DFT results

Compound, Space group, Method, Remark, Formation energy [eV/atom]
Nb2VGe2, "P4/mbm, tetragonal", DFT-PBE, -, -0.4
MgTiGeO5, "Amm2, orthorhombic", r²SCAN+rVV10, doubtful: it includes the strain energy of another functional's geometry, -2.7